Calculated properties

r2SCAN+U+rVV10 gives TiGaTl2Br6 [#2] a separation of the two highest valence bands in the VBM spin channel of 0.00 eV.
r²SCAN gives InLa3Li3Si2 [#189] an average Bader charge of Li of 0.85 e, an average Bader charge of La of 1.35 e, an average Bader charge of In of -2.26 e and an average Bader charge of Si of -2.17 e.
r²SCAN gives SnCoGe [#216] an average volume of cobalt atoms by Bader partitioning of 13.7 Å³, an average volume of tin atoms by Bader partitioning of 19.3 Å³ and an average volume of germanium atoms by Bader partitioning of 18.2 Å³.
r²SCAN gives Al3Ni2Y [#63] a reflectance trough wavelength of 550 nm and a reflectance at the dip minimum of 45 %.
r2SCAN+U shifted to the HSE06 gap predicts that Co2Fe3TiP6O24 [#146] has a theoretical onset energy in excess of the band gap E_g of 0.02 eV, a direct absorption onset at α = 10 μm⁻¹ of 1.58 eV, a direct optical absorption coefficient α at λ = 589 nm of 9.2 per μm and an ideal solar conversion efficiency of a 0.5 micron thick PV cell without phonon-assisted absorption of 31.7 %.
r²SCAN predicts that PbNi6Y12 [#204] has a Ni–Ni nearest-neighbor distance of 2.34 Å, a minimum Y–Ni interatomic distance of 2.66 Å and a minimum Y–Pb interatomic distance of 3.50 Å.
r²SCAN gives FeRu5Ga4 [P4/mmm] a bulk modulus of 229 GPa.
r²SCAN gives CaRhRuO6 [P-31c] a magnitude of the O quadrupole coupling constant of 3.33 MHz and a highest-frequency O NQR line of 0.926 MHz.
GW (G0W0@r2SCAN) gives rhombohedral lanthanum orthochromite a theoretical band gap of 3.76 eV. Experimentally, LaCrO3 (orthorhombic, Pnma) has an optical gap of 3.4 eV (optical measurement).
r2SCAN+rVV10 predicts that Cu2AgSbTe4 [#121] has a principal EFG component V_zz at the Sb site of 0.86 ×10²¹ V/m², a η of the EFG at Sb of 0.00, a magnitude of the Sb quadrupole coupling constant of 11.3 MHz, a highest-frequency Sb NQR line of 3.38 MHz, a principal EFG component V_zz at the Te site of 56.5 ×10²¹ V/m² and a η of the EFG at Te of 0.01.
r2SCAN + spin-orbit coupling gives RbBrCl [#139] an energy separation of the spin-split valence bands of 0.00 meV, a linear-in-k valence-band spin-splitting parameter of 0.00 eV Å, a conduction band spin-splitting energy of 0.00 meV and a k-linear conduction-band spin-splitting coefficient of 0.00 eV Å.
r²SCAN gives K3H5P4O14 [C2/c] a r2SCAN-calculated gap in the absence of spin-orbit effects of 6.21 eV.